Simulation summary

| formula | space group | case | method | remark | formation energy [eV] |
|---|---|---|---|---|---|
| Si3CGe2 | P3m1 | neutral C vacancy, 24-atom cell, from the pure elements | SevenNet-l3i5 (machine-learned potential) | - | -0.79 |
| Hf3S8Ti | P2/m | neutral S monovacancy (site 1 of 3), 24-atom cell, from the pure elements | PET-OMat-S+D3(BJ) (machine-learned potential) | - | 3.01 |
| C2SiZr | P3m1 | neutral Zr monovacancy (site 2 of 3), 36-atom cell, from the pure elements | MACE-MPA-0 (machine-learned potential) | - | 5.45 |
| 2H-AlN | - | neutral Al monovacancy, 36-atom cell, N-rich | SevenNet-0+D3(BJ) (machine-learned potential) | - | 6.87 |
| HfO4Zr | P-4m2 | neutral O monovacancy (next to 2 Zr), 24-atom cell, from the pure elements | SevenNet-0 (machine-learned potential) | - | 6.19 |
| Cd3SSe2 | Cm | neutral Cd monovacancy (site 4 of 6), 36-atom cell, from the pure elements | r2SCAN meta-GGA | - | 3.96 |
| AuLa | Cmcm | neutral B in an interstitial position, under -0.5% of biaxial strain in the (001) plane, 24-atom cell, La-rich | PET-OMat-S (machine-learned potential) | - | 1.22 |
| Ba2ZrSnO6 | P4/mmm | neutral O vacancy (next to 2 Zr), 30-atom cell, from the pure elements | LAK | doubtful: it includes the strain energy of another functional's geometry | 7.35 |
| C2Ge3Si5 | Cm | neutral C monovacancy (site 1 of 2), 30-atom cell, from the pure elements | r2SCAN meta-GGA | - | 1.28 |
| CoCuSn2 | P-3m1 | neutral Sn-on-Cu antisite defect, 36-atom cell, from the pure elements | PET-OMat-S (machine-learned potential) | - | 0.70 |
| HfN2Zr | I41/amd | neutral Zr monovacancy, 32-atom cell, from the pure elements | PET-OMat-S (machine-learned potential) | - | 2.50 |
| C2NTa6 | P312 | neutral C monovacancy (site 1 of 2), 27-atom cell, from the pure elements | r2SCAN meta-GGA | - | 2.74 |
| Al3As4In2Sb | Cm | neutral interstitial Sb, 30-atom cell, from the pure elements | DFT-LDA | doubtful: it includes the strain energy of another functional's geometry | 2.59 |
| A15 Mo3Si | Pm-3n | neutral Mo monovacancy, 32-atom cell, Si-rich | PET-OMat-S (machine-learned potential) | - | 1.96 |
| MoSeTe | P-6m2 | neutral Se-on-Te antisite, 24-atom cell, from the pure elements | rVV10 | doubtful: it includes the strain energy of another functional's geometry | -0.90 |
| HfO4Ti | P21 | neutral interstitial O, 24-atom cell, from the pure elements | GGA-PBEsol | - | 1.71 |